Calculated properties

Q: What does DFT-LDA give for Mg<sub>2</sub>AsPSe<sub>6</sub> (R3, No. 146) (remark: doubtful: it includes the strain energy of another functional's geometry)?
A: The energy of mixing from MgPSe3 and MgAsSe3 in the R-3 structure is 2.764 meV/atom.